Computed values

We ran PET-MAD-S 1.6+D3(BJ) (machine-learned potential) on a 2D sheet of ReSTe [P-1, No. 2] (3 layers) and found that its cleaving energy is 0.35 J/m2.
When a 2D sheet of In2SSe2 [C2/m, No. 12] (2 layers) is calculated with r2SCAN+rVV10, the cleaving energy is 0.26 J/m2.
We ran HSE06+D3 on a 2D sheet of RhPoBr [C2/m, No. 12] (3 layers) and found that its cleaving energy is 0.29 J/m2.
When a 2D sheet of Sb2AsS2 [C2/m, No. 12] (1 layer) is calculated with r2SCAN+D3(BJ), the cleaving energy is 0.53 J/m2.
We ran r2SCAN+D3(BJ) on a 2D sheet of LiAlP2S6 [C2/c, No. 15] (1 layer) and found that its cleaving energy is 0.26 J/m2.
We ran r2SCAN+D4 on a 2D sheet of UB2O6 [C2, No. 5] (3 layers) and found that its cleaving energy is 0.37 J/m2.
When a sheet of Pt3SSe2Te3 [Cm] (1 layer) is calculated with r2SCAN+rVV10, the cleaving energy is 0.49 J/m2.
When a sheet of ScAlCl6 [R3] (2 layers) is calculated with r2SCAN+D3(BJ), the cleaving energy is 0.19 J/m2.